compound & symmetry & functional & remark & B/G & speed of sound (longitudinal) [km/s] & shear-wave speed c$_s$ [km/s] & v$_m$ [km/s] & Debye temperature (Θ$_D$) [K] & minimum phonon thermal conductivity [W/m-K] \\
\hline
CrW2TeO12 & P1 & r2SCAN meta-GGA & - & 0.89 & 5.06 & 3.39 & 3.71 & 481 & 1.2 \\
Ir3AuZn4 & I4/mmm & r2SCAN meta-GGA & metallic, and in good metals electrons carry most of the heat & 2.89 & 4.41 & 2.15 & 2.41 & 299 & 0.84 \\
Mg8NiIn2 & Immm & r2SCAN meta-GGA & metallic, and in good metals electrons carry most of the heat & 1.85 & 4.84 & 2.71 & 3.02 & 326 & 0.75 \\
In$_2$MgCu$_2$S$_5$ & #8 & r2SCAN meta-GGA & - & 2.78 & 4.97 & 2.45 & 2.75 & 294 & 0.71 \\
La2N2S & C2/c & r2SCAN meta-GGA & - & 1.67 & 5.29 & 3.05 & 3.39 & 377 & 0.89 \\
Sn$_3$La$_5$ & #140 & r2SCAN meta-GGA & metallic, and in good metals electrons carry most of the heat & 2.57 & 3.25 & 1.64 & 1.84 & 170 & 0.35 \\
Rh$_4$NiSr$_2$As$_3$ & #115 & r2SCAN meta-GGA & metallic, and in good metals electrons carry most of the heat & 2.72 & 4.85 & 2.41 & 2.70 & 306 & 0.78 \\
Y$_4$SbAsSe$_2$ & #10 & r2SCAN+rVV10 & metallic, and in good metals electrons carry most of the heat & 1.60 & 4.97 & 2.90 & 3.22 & 326 & 0.69 \\
Pd$_3$NiY$_4$ & #6 & r2SCAN meta-GGA & metallic, and in good metals electrons carry most of the heat & 3.31 & 4.19 & 1.94 & 2.19 & 233 & 0.58 \\
Y4Mg3Rh2 & P2/m & r2SCAN meta-GGA & metallic, and in good metals electrons carry most of the heat & 2.08 & 4.22 & 2.28 & 2.55 & 260 & 0.57 \\
NiLaAs & #187 & r2SCAN meta-GGA & metallic, and in good metals electrons carry most of the heat & 2.32 & 4.70 & 2.46 & 2.75 & 299 & 0.71 \\
CoCrP$_2$ & #26 & r2SCAN meta-GGA & metallic, and in good metals electrons carry most of the heat & 1.35 & 7.36 & 4.49 & 4.96 & 645 & 1.7 \\
Nb$_3$Se$_3$S & #176 & r2SCAN meta-GGA & metallic, and in good metals electrons carry most of the heat & 1.68 & 4.97 & 2.87 & 3.18 & 344 & 0.78 \\
Ba2ScAg3Sb4 & P-4m2 & r2SCAN+rVV10 & metallic, and in good metals electrons carry most of the heat & 2.49 & 3.51 & 1.80 & 2.01 & 198 & 0.43 \\
C$_4$H$_{12}$N$_2$O$_{13}$Sr$_2$ & #2 & r2SCAN+rVV10 & - & 2.45 & 3.66 & 1.88 & 2.11 & 287 & 0.86 \\
Co$_2$UGe$_2$ & #139 & r2SCAN meta-GGA & metallic, and in good metals electrons carry most of the heat & 1.90 & 4.68 & 2.60 & 2.90 & 342 & 0.87 \\
BiAuCa$_4$O & #107 & r2SCAN+rVV10 & metallic, and in good metals electrons carry most of the heat & 2.16 & 3.77 & 2.02 & 2.25 & 230 & 0.51 \\
ZnAg$_2$SiTe$_4$ & #82 & r2SCAN+rVV10 & - & 2.97 & 3.54 & 1.71 & 1.92 & 185 & 0.41 \\
RhPSe & #31 & r2SCAN meta-GGA & - & 1.75 & 6.26 & 3.57 & 3.96 & 459 & 1.1 \\
Ga$_5$NiU & #123 & r2SCAN meta-GGA & metallic, and in good metals electrons carry most of the heat & 1.55 & 4.62 & 2.72 & 3.02 & 347 & 0.84 \\
Sc$_6$Se$_2$S$_3$ & #12 & r2SCAN meta-GGA & metallic, and in good metals electrons carry most of the heat & 1.93 & 6.05 & 3.34 & 3.73 & 410 & 0.97 \\
Rh$_2$MgY & #225 & r2SCAN meta-GGA & metallic, and in good metals electrons carry most of the heat & 2.36 & 4.95 & 2.58 & 2.88 & 331 & 0.84 \\
BaS & Pm-3m & r2SCAN+rVV10 & - & 1.94 & 4.16 & 2.30 & 2.56 & 252 & 0.53 \\
Si$_2$C$_2$H$_3$Cl$_5$ & #2 & r2SCAN+rVV10 & - & 1.87 & 3.01 & 1.68 & 1.87 & 211 & 0.51 \\
Pt$_4$Rh$_5$Ti$_4$ & #87 & r2SCAN meta-GGA & metallic, and in good metals electrons carry most of the heat & 2.38 & 5.28 & 2.74 & 3.07 & 373 & 1.0 \\
GaPdTiLi & #216 & r2SCAN meta-GGA & - & 1.90 & 5.67 & 3.15 & 3.51 & 432 & 1.1 \\
Sc$_2$Ba$_3$F$_{12}$ & #127 & r2SCAN meta-GGA & - & 2.28 & 4.70 & 2.47 & 2.77 & 336 & 0.89 \\
Rh$_4$ScSr$_2$Sb$_3$ & #115 & r2SCAN meta-GGA & metallic, and in good metals electrons carry most of the heat & 2.82 & 4.47 & 2.20 & 2.47 & 263 & 0.63 \\
La3Co7Zn2 & R-3m & r2SCAN meta-GGA & metallic, and in good metals electrons carry most of the heat & 3.87 & 3.87 & 1.70 & 1.92 & 224 & 0.62 \\
CdBaPF & #129 & r2SCAN meta-GGA & - & 1.81 & 4.07 & 2.30 & 2.56 & 270 & 0.61 \\
BiNiTe & P3m1 & r2SCAN+rVV10 & metallic, and in good metals electrons carry most of the heat & 2.55 & 2.91 & 1.47 & 1.65 & 172 & 0.40 \\
IrMg$_2$Ca$_6$ & #225 & r2SCAN meta-GGA & metallic, and in good metals electrons carry most of the heat & 1.93 & 3.92 & 2.17 & 2.42 & 220 & 0.43 \\